Computed values

[r2SCAN+rVV10] WO₂F₂ (10-11) in R3c: surface energy = 0.41 J/m2
[r²SCAN] CeZnV₂O₈ (10-1) in C2/m: surface energy = 0.37 J/m2
[r²SCAN] Heusler Cu2TiIn in Fm-3m, (221) surface: surface energy = 1.64 J/m2
[r²SCAN] TaFeSi₂ (100) in Pbam: surface energy = 2.31 J/m2
[r²SCAN] cubic perovskite SrNbO3 in Pm-3m, (221) surface: surface energy = 1.42 J/m2
[r²SCAN] RaSiSe₃ (001) in Pnma: surface energy = 0.27 J/m2
[r2SCAN+rVV10] BiIn₃Te₄ (101) in I4/mmm: surface energy = 0.41 J/m2
[GGA-PBEsol] ZrGeSi (041) in Cmcm: surface energy = 1.58 J/m2
[r2SCAN+rVV10] CsTh₂As₂P (10-11) in P6₃mc (remark: may be polar): surface energy = 0.99 J/m2
[r²SCAN] Ag₂ScAlHf₂Se₈ (111) in P222₁: surface energy = 0.50 J/m2
[r²SCAN] Sr₃(SO₄)F₄ (110) in Pmma: surface energy = 0.48 J/m2
[r2SCAN+rVV10] Ta₃Te₂ (001) in I4/mmm: surface energy = 0.25 J/m2
[r²SCAN] Ti₉Pt₇N₂ (211) in Pm-3m: surface energy = 2.23 J/m2
[r2SCAN+D4] PtTe₄ (001) in P4/nbm (remark: perhaps lowered by a distortion): surface energy = 0.16 J/m2
[r²SCAN] AgInGeS4 in I-4, (100) surface: surface energy = 0.79 J/m2
[r²SCAN] Ni11CuB12 in Cm, (11-1) surface, no spin: surface energy = 1.56 J/m2
[r2SCAN+U] Zn₂Mo₃O₈ (10-13) in P6₃mc (remark: may be polar): surface energy = 1.30 J/m2
[r2SCAN+rVV10] Al₄BiSb₃ (310) in P-43m: surface energy = 0.81 J/m2
[r²SCAN] Mg₂Ir₅AlB₂ (311) in P4/mbm: surface energy = 2.38 J/m2
[r²SCAN] HfAlSi (010) in Cmcm: surface energy = 1.36 J/m2
[r2SCAN+rVV10] ordered PtGa₀.₅Al₀.₅ (001) in P2₁: surface energy = 1.66 J/m2
[r²SCAN] Al17P18H3 in Cm, (100) surface: surface energy = 0.94 J/m2
[r²SCAN] Ti₄NiGa₁₀Ge (211) in I4/mmm, treated as non-magnetic: surface energy = 1.05 J/m2
[r²SCAN] Cu2ZnGeO4 in I-42d, (112) surface (remark: may be polar): surface energy = 0.81 J/m2